Computed values

Formula & Space group & Functional & Remark & Electron effective mass m* [m₀] \\
\hline
Cs3RbAu2AsP & Pm & r²SCAN & - & 0.42 \\
CaMgTl2Br6 & R-3 & r²SCAN & - & 0.60 \\
Sr2Ca4TeS5 & C2 & r²SCAN & doubtful & 0.43 \\
trigonal PbB2O3F2 & P31m & BEEF-vdW & - & 1.05 \\
Sn6SiS6O2 & Imm2 & rVV10 & - & 0.48 \\
RbScO2 & P4/nmm & GGA-PBEsol & doubtful & 1.02 \\
orthorhombic Sc2Se2Te & Immm & TASK & - & 0.68 \\
orthorhombic Cd2SnZn2Te5 (cadmium tin zinc telluride) & Imm2 & TASK & - & 0.29 \\
monoclinic Cs2PuBr5Cl & Cm & r²SCAN & doubtful & 2.71 \\
monoclinic Sn2TeSe2S4 & C2 & LDA & doubtful: the gap is so narrow that the bands may be inverted & 0.39 \\
trigonal YTlGeBr6 & P312 & LDA & - & 0.83 \\
rhombohedral KLi2As (potassium lithium arsenide) & R-3m & GGA-PBEsol & - & 0.17 \\
rhombohedral ordered Sr0.5Ca0.5O & R-3m & mTASK & - & 0.55 \\
orthorhombic CsCaBr2Cl & Cmmm & GGA-PBEsol & - & 0.45 \\
PbHg2TeSSe & P21 & GGA-PBEsol & - & 0.29 \\
trigonal ordered Hf0.8Zr0.2S1.2Se0.8 & P3m1 & r2SCAN+D3(BJ) & - & 0.66 \\
Pb4SnS3Se2 & Imm2 & r²SCAN & doubtful & 0.14 \\
tetragonal Hf2Pt2TlSb (hafnium platinum thallium antimonide) & I-42d & r²SCAN & doubtful & 0.71 \\
trigonal CaAl2C2 (calcium aluminum carbide) & P-3m1 & AK13 & - & 0.44 \\
tetragonal ordered Mg0.5Cd0.5SiAs2 & I-4 & LDA & - & 0.19 \\
Mg3Zn3SiO8 & C2/m & GGA-PBEsol & - & 0.30 \\
monoclinic CsLi2Cl2I & P2_1/m & HSE06 & - & 0.41 \\
Rb3ScAl2Sb3H3 & R3 & r2SCAN+D3(BJ)-ATM & - & 0.73 \\
Rb4K2OTe2 & I4/mmm & MS0 & - & 0.35 \\
orthorhombic Al2S2Se & Imm2 & LDA & - & 0.37 \\
Sn4PN7 & R3 & optB88-vdW & - & 0.40 \\
GaBPSb & I212121 & HLE17 & - & 0.35 \\
rhombohedral Ca2AuN (calcium gold nitride) & R3m & optB88-vdW & doubtful & 0.18 \\
NaGeP & P3m1 & MS2 & - & 0.27 \\
ScAs3Se4Te2 & Cm & rVV10 & doubtful: the gap is so narrow that the bands may be inverted & 0.26 \\
rhombohedral Cs2Ge2O3 & R-3m & r²SCAN & - & 0.30 \\
monoclinic TlIn2H3F6 & C2/m & GGA-PBEsol & - & 0.58 \\